DFT results

PBEsol predicts that the point defect Ba_Sr (4-fold site) in Sr9CaSi6 (space group C2/m, No. 12) (substituted fraction x = 1/18) has a substitution energy of 0.23 eV.

PBEsol predicts that the point defect Li_Sn in hexagonal Mn3Sn (substituted fraction x = 1/6) has a substitution energy of 1.92 eV.

LDA predicts that the point defect W_Sn in SnPtSe4 (space group P-3m1, No. 164) (substituted fraction x = 1/4) (remark: doubtful: it includes the strain energy of another functional's geometry) has a substitution energy of 0.22 eV.

rVV10 predicts that Cd substituting for Si in orthorhombic SiSe2 (space group Ibam) (1 in 12) has a substitution energy of 1.87 eV.

PBEsol predicts that the point defect Al_In (next to 2 S and 2 Se) in AgIn5S4Se4 (space group P-42m, No. 111) (substituted fraction x = 1/10) has a substitution energy of -0.93 eV.

TPSS gives vanadium replacing molybdenum in NbMoCr4 (space group F-43m, No. 216) (substituted fraction x = 1/4) (remark: doubtful: it includes the strain energy of another functional's geometry) a substitution energy of -0.13 eV.

r2SCAN gives the point defect Si_Al in Co3PtAl4 (space group P4/mmm, No. 123) (substituted fraction x = 1/16) a substitution energy of 0.58 eV.

HSE06 gives the point defect Ti_Mg in B3 magnesium selenide (substituted fraction x = 1/27) a substitution energy of 0.86 eV.

PBEsol gives the point defect Sn_Ge in Y4Ge2N (space group I4/mmm, No. 139) (substituted fraction x = 1/10) a substitution energy of 0.08 eV.

HSE06 predicts that the point defect Sr_Ba (site 1 of 2) in Ba3W2O9 (space group R-3m, No. 166) (substituted fraction x = 1/12) has a substitution energy of -0.05 eV.

r2SCAN gives the point defect As_Mg in pyrite-type magnesium peroxide (substituted fraction x = 1/16) (remark: doubtful: the cell's symmetry or starting geometry may have kept it from a lower structure) a substitution energy of 7.77 eV.

r²SCAN+SOC gives the point defect As_N in Ti2ZnN (space group P63/mmc, No. 194) (substituted fraction x = 1/8) (remark: doubtful: it includes the strain energy of another functional's geometry) a substitution energy of 5.32 eV.